Calculated properties

Sn diffusion along the Σ9 (221)[1-10] symmetric tilt grain boundary in fcc Rh by DFT-PBEsol (remark: the same calculation in r2SCAN missed its lab check) → migration energy of the Sn–vacancy pair on Rh sites along [1-10] 1.69 eV, migration energy of the Sn–vacancy pair on Rh sites along [11-4] 2.03 eV, migration energy of the Sn interstitial or interstitialcy along [1-10] 1.00 eV, migration energy of the Sn interstitial or interstitialcy along [11-4] 1.51 eV